First-principles data

When the (100) surface of Fe4Co3Pd (space group I4/mmm) (7.7 Å film) is calculated with PBEsol (remark: doubtful: the cells may differ in a second way, such as a distortion that only some of them made, so their differences needn't come from the stated change), the maximum site-projected spin moment is 2.891 μ_B. We ran HSE06 on WTiV2O8 (space group Cmmm, orthorhombic) and found that its maximum site-projected spin moment is 1.779 μ_B. We ran PBEsol on a palladium atom occupying a nickel lattice site (Pd(Ni)) (site 2 of 4) in IrCo5Ni4 (space group P3m1, trigonal) (8.33% Pd substitution) and found that its maximum site-projected spin moment is 1.722 μ_B. We ran rMS-RPBEl on cotunnite-type MnF2 (space group Pnma) (remark: not the ground state) and found that its maximum site-projected spin moment is 4.648 μ_B. Measurements on MnF2 (rutile, P42/mnm) find an ordered moment of 5 μB (for Mn).